Computed values

When the (111) surface of Ti2ZnIn [P4/mmm] is calculated with PBEsol, the specific surface energy is 1.65 J/m².
We ran r2SCAN+U on HoAlO3 perovskite(120) surface and found that its specific surface energy is 1.90 J/m².
When Pt4SeS3(114) surface [P-4m2] is calculated with r²SCAN, the specific surface energy is 1.04 J/m².
We ran r²SCAN on the (10-11) surface of NaCaP [P-62m] and found that its specific surface energy is 0.70 J/m².